compound & case & theory & remark & energy of the activated complex relative to the reactant in the gas phase [eV] \\
\hline
Ru(acac)3* → Ru(acac)2* + acac* on Al-precovered Ru(10-15) (5.9 Al/nm²) & 1.69 nm² cell, acac: acetylacetonate & RPBE//rev-vdW-DF2 & a lower path, on which other bonds change too, may exist & 2.04 \\